Computed values

With r²SCAN+D3(BJ), we obtain for a two-dimensional (2D) nanosheet of Sn3Ge2S5Se5 (Cm, No. 8) (1 layer) a calculated band gap of 0.73 eV. With HSE06, we obtain for Sn3SiGe2N8 (Cm) a calculated band gap of 2.06 eV. With PBEsol, we obtain for the (100) surface of Cd3Zn2S3Se2 (Imm2) (4.0 Å film) a calculated band gap of 1.99 eV. Calculations on a thin film exposing the (10-10) face of InBiO2 (about 9 Å thick (on the ordered crystal's own axes)) with HISS+SOC yield a calculated band gap of 0.00 eV.